Computed values

Calculations on trigonal Ru5CdSr18Na6O36 (P-3, no. 147) with r2SCAN yield an E_f of -2.37 eV/atom. Calculations on monoclinic NpLiO4 (P21/c, no. 14) with r2SCAN yield an E_f of -2.58 eV/atom. With r2SCAN, we obtain for hexagonal Pd6SrSb4 (P-6m2, no. 187) an E_f of -0.58 eV/atom. Calculations on rhombohedral Cu3YTe3 (R-3, no. 148) with r2SCAN+rVV10 yield an E_f of -0.60 eV/atom. Calculations on orthorhombic MgSr2Sb2 (Cmc21, no. 36) with r2SCAN+rVV10 yield an E_f of -1.12 eV/atom. Calculations on La3Pd3Cu2 (Cmcm) with r2SCAN yield an E_f of -0.61 eV/atom. With r2SCAN, we obtain for Tl3BO3 (P63/m) an E_f of -1.45 eV/atom. Calculations on tetragonal Mo2VO6 (P42/mnm, no. 136) with HSE06 yield an E_f of -2.12 eV/atom. Calculations on tetragonal GaV7 (I4/mmm, no. 139) with PBEsol yield an E_f of -0.07 eV/atom. Calculations on TiTaSnC (P63mc) with r2SCAN yield an E_f of -0.61 eV/atom. With r2SCAN, we obtain for cubic MoW (Fd-3m, no. 227) an E_f of 0.00 eV/atom. Calculations on Li2Mn3F8 (P4332) with r2SCAN+U yield an E_f of -2.98 eV/atom. Calculations on α-MnMoO4 (C2/m) with r2SCAN+U yield an E_f of -2.05 eV/atom. When it is measured, the formation enthalpy is -284.8 kcal/mol (298 K, solution calorimetry). With r2SCAN+rVV10, we obtain for tetragonal CsCl2F (P4/mmm, no. 123) an E_f of -1.62 eV/atom. With r2SCAN, we obtain for trigonal IrFe4Ta (P3m1, no. 156) an E_f of -0.17 eV/atom. With r2SCAN, we obtain for orthorhombic Sc5Sb4Se (Immm, no. 71) an E_f of -1.26 eV/atom. Calculations on MgZn2Te3 (Imm2) with r2SCAN+rVV10 yield an E_f of -0.68 eV/atom. With r2SCAN+rVV10, we obtain for orthorhombic Cd2HgTe2Se (Cmc21, no. 36) an E_f of -0.44 eV/atom. Calculations on orthorhombic Mg2BaS3 (Immm, no. 71) with r2SCAN+rVV10 yield an E_f of -1.93 eV/atom. With r2SCAN, we obtain for rhombohedral Mg2HfSnS6O24 (R3, no. 146) an E_f of -1.92 eV/atom. Calculations on monoclinic Zr2Se3S3 (Pm, no. 6) with optB86b-vdW yield an E_f of -1.18 eV/atom. With r2SCAN, we obtain for monoclinic Ga2Ni4Pr3 (C2/m, no. 12) an E_f of -0.47 eV/atom. With r2SCAN, we obtain for trigonal Ta4ScC4 (P-3m1, no. 164) an E_f of -0.79 eV/atom. Calculations on In5As3Se3 (Pmm2) with r2SCAN yield an E_f of -0.52 eV/atom.